Calculated properties

When orthorhombic AgClHgS (space group Pmma) is calculated with DFT (r2SCAN), the heat of formation is -0.46 eV per atom. When a (11-20) film of RbNaTlBi (about 11 Å thick (on the ordered crystal's own axes), with In for the outermost Na) is calculated with DFT (PBEsol), the theoretical energy band gap is 0.35 eV. When Sc5CN4 (space group I4/m) is calculated with HISS, the theoretical energy band gap is 0.00 eV. When orthorhombic Rh₅Si₃ (space group Pbam) is calculated with MACE-MPA-0 (machine-learned potential), the volume is 13.5 Å3/atom. When a Ni_Co center in cubic BCo₆Zr₂ (space group Fm3̄m) (substituted fraction x = 1/24) is calculated with PET-OMat-S (machine-learned potential), the ΔE_sub is -0.24 eV. When a neutral Fe_Pt center in cubic Fe₃Pt (space group Pm3̄n) (periodic cell with 32 atoms) is calculated with TASK, the density of states N(E) averaged over approximately EF ± 0.4 eV is 0.480 states/eV per atom, the spin polarization around the Fermi energy is -47.42 %, the total magnetization of the cell is 78.08 μ_B and the largest local magnetic moment (spin contribution) is 3.124 μ_B. We ran DFT (r2SCAN) on a neutral V_Zn center (site 1 of 2) in orthorhombic Mg₃O₇Zn₄ (space group Imm2) (periodic cell with 28 atoms) and found that its average outward displacement of the defect's nearest neighbors is 0.225 angstrom and its maximum displacement of a host atom from its unrelaxed position is 0.273 angstrom. When a neutral V_F center (3-fold site) in trigonal CsF₆HgRb (space group P3m1) (periodic cell with 27 atoms) is calculated with DFT (r2SCAN), the average outward displacement of the defect's nearest neighbors is -0.030 angstrom and the maximum displacement of a host atom from its unrelaxed position is 0.566 angstrom. When the (001) surface of monoclinic CsKO (space group C2/m) (d_slab = 6.8 Å) is calculated with DFT (PBEsol), the ionization potential (IP) is 2.05 eV. When a neutral O vacancy (site 8 of 12) in V5O12 (space group P1) (34-atom cell) is calculated with DFT (PBEsol) (remark: doubtful), the theoretical maximum gap around the Fermi energy is 1.385 eV. When a Na_Mn center (next to 3 Al and 9 Mn) in gamma2-Al₈Mn₅ (substituted fraction x = 1/10) is calculated with HISS (remark: doubtful), the total magnetization of the cell is 34.27 μ_B. When monoclinic Al₃Ni₇ (space group C2/m) is calculated with r2SCAN+rVV10, the density of states N(E) averaged over approximately EF ± 0.2 eV is 0.739 states/eV per atom. We ran rVV10 on monoclinic MoSe₄Ta (space group Pm) and found that its volume is 21.9 Å3/atom. When the (100) surface of orthorhombic As₄In₅P (space group Imm2) (d_slab = 8.6 Å) is calculated with WC, the electron affinity χ is 3.92 eV. We ran vdW-DF on hexagonal B₆NP₅ (space group P6̄2m) and found that its hole conductivity effective mass (directional harmonic mean) is 0.241 m0. We ran hybrid DFT (HSE06) on orthorhombic Ba₂CdSb₂ (space group Ibam) and found that its theoretical maximum gap around the Fermi energy is 0.775 eV and its theoretical E_gap (HOMO-LUMO) is 0.775 eV. We ran DFT (PBEsol) on the (100) surface of Cd5SSe4 (space group Immm) (3.9 Å film) and found that its ionization potential (IP) is 5.58 eV. We ran r2SCAN+SOC on a neutral V_Ir center in triclinic Al₃Cu₂Ir₂Ru₃ (space group P1̄) (periodic cell with 30 atoms) and found that its density of states N(E) averaged over approximately EF ± 0.4 eV is 0.838 states/eV per atom. We ran PET-OMat-S (machine-learned potential) on a Bi_Nb center in trigonal Hf₂NbS₃Te₃ (space group P3m1) (substituted fraction x = 1/4) (remark: doubtful: it includes the strain energy of another functional's geometry) and found that its ΔE_sub is 2.13 eV. We ran DFT (r2SCAN) on a (100) film of W5Mo4 (about 9 Å thick) and found that its work function φ is 4.04 eV. We ran r2SCAN+D3(BJ) on Cl substituting for Se (site 3 of 5) in Hf2Pt2Se5Te3 (space group Pm) (1 in 10) and found that its density of states N(E) averaged over approximately EF ± 0.4 eV is 0.209 states/eV per atom. When a two-dimensional crystal of In₂S₂Se is calculated with PBEsol+D3(BJ), the ionization potential (IP) is 6.53 eV. We ran HISS+SOC on the (010) surface of monoclinic Ag₂SiTe₃ (space group Cc) (d_slab = 19.9 Å) and found that its theoretical Eg (direct) is 1.542 eV. When tetragonal AlLuNY₂ (space group P4/mmm) is calculated with DFT (r2SCAN), the theoretical energy band gap is 0.00 eV.